Calculated properties

HSEsol predicts that a substitutional Nb impurity at the U site (NbU) in Ba2UCoO6 (Fm-3m, no. 225) (1 of 4 replaced) (remark: doubtful) has a DOS near EF (about ±0.4 eV) of 0.249 states/eV per atom and a spin polarization P close to the Fermi level of -100 %.
r²SCAN predicts that Mg6Pd2Cu (P-3m1) has a DOS near EF (about ±0.4 eV) of 0.318 states/eV per atom.
LAK gives Nb2VN3 (R32, no. 155) a DOS near EF (about ±0.4 eV) of 0.140 states/eV per atom.
HSE predicts that a substitutional Zn impurity at the Ga site (ZnGa) (10-fold site) in CaAg6Ga4 (P-6m2, no. 187) (with 25% zinc) has a DOS near EF (about ±0.4 eV) of 0.294 states/eV per atom.
HSE gives a substitutional La impurity at the Sr site (LaSr) in BaSr4Ca4 (I4/mmm, no. 139) (1 of 12 replaced) a DOS near EF (about ±0.4 eV) of 1.032 states/eV per atom.
GGA-PBEsol predicts that a substitutional Si impurity at the Al site (SiAl) in TiCu3Al2 (P6_3/mmc, no. 194) (1 of 12 replaced) has a DOS near EF (about ±0.4 eV) of 0.461 states/eV per atom.
r²SCAN predicts that Y3Cu9ZnGa5 (C2/m, no. 12) (near configuration) has a DOS near EF (about ±0.4 eV) of 0.447 states/eV per atom and an energy change ΔE on forming the pair from isolated defects of 0.036 eV.
r2SCAN+SOC gives a substitutional Cd impurity at the Sn site (CdSn) (6-fold site) in Nb10Sn7 (P-31m, no. 162) (1 of 14 replaced) a DOS near EF (about ±0.4 eV) of 0.549 states/eV per atom.